According to PBEsol on r2SCAN+rVV10 geometries, a free-standing (001) slab of polar orthorhombic (Pca21) Hf0.5Zr0.5O2 with 6 cation layers (polar axis: c, cation order: alternating Hf/Zr planes, H2O uptake per face: 3 per 26 Å² cell, face labels: by as-cut polarization) (remark: not checked against measurements; the film left that phase as it relaxed, and what it became depends on the search; some molecules are loosely bound and turn easily; sensitive to the arrangement of H) has a vacuum level at the polarization's positive face minus that at its negative face of 0.85 eV.